Computed values

When RbCu2TaSe4 (Ama2) is calculated with r2SCAN+rVV10, the shear modulus is 12 GPa and the Young's modulus is 32 GPa. We ran HSE06 on Cu2CdSiSe2S2 (C2) and found that its calculated least direct gap is 1.88 eV. We ran anisotropic Eliashberg theory in r2SCAN on Sc2Ti2N3 (R-3m) (spin-orbit: if heavy) and found that its superconducting temperature by anisotropic Eliashberg theory in r2SCAN, with any correction for spin-orbit coupling is 0.2 K. We ran r2SCAN, from the optical spectrum on TiCrC2 (R-3m) and found that its plasma energy of the free electrons is 4.40 eV. When Pb2SnO4 (P42/mbc) (temperature: 300) is calculated with HSE06, the lattice thermal conductivity along c at 300 K by the Boltzmann equation in HSE06 is 5.93 W/(m K). We ran r2SCAN0 on In4SnSe4 (Pa-3) and found that its electronic permittivity is 7.71, its lowest optical vibration at Γ is 38 cm⁻¹ and its highest vibration at Γ, with the longitudinal shift is 230 cm⁻¹. We ran r2SCAN+rVV10 on Ni2MnTe3 (P21/m) and found that its volume is 22.0 Å³/atom. We ran r2SCAN on Hf2CdN (P63/mmc) and found that its bulk modulus is 144 GPa. When Ru5Si3 (Pbam) is calculated with PBEsol, the shear modulus is 124 GPa and the Young's modulus is 324 GPa. We ran rev-vdW-DF2 on antimony selenide iodide (Pnma) (remark: with a line 93% as strong at 197 cm⁻¹) and found that its frequency of the strongest Raman line is 53.3 cm⁻¹. We ran HSE06 on CaTm2O4 (Fd-3m) (remark: 4f levels left out) and found that its calculated least direct gap is 5.81 eV. When the (1 1 4) surface plane of Li3Cd2In3 (Immm) is calculated with r2SCAN+rVV10, the work function is 3.99 eV. When Pd2PtAg (Pmmm) (spin-orbit: if heavy) is calculated with the Boltzmann equation for a metal (r2SCAN, scaled by Ziman's formula, with PBEsol's spin-orbit correction), the phonon-limited resistivity at 77 K by Ziman's formula in r2SCAN, with any correction for spin-orbit coupling is 4.18 μΩ cm. We ran r2SCAN+rVV10, at 300 K with vibrations on PbBi2Te4 (R-3m) and found that its volume at 300 K with vibrations by r2SCAN is 35.10 Å³ per atom. When CdZnSn2As4 (I-4) is calculated with r2SCAN+rVV10, the shear modulus is 30 GPa and the Young's modulus is 77 GPa. When BeGeN2 (Pna21) is calculated with r2SCAN+U, the density is 4.96 g/cm³ and the energy above competing phases is -161 meV/atom.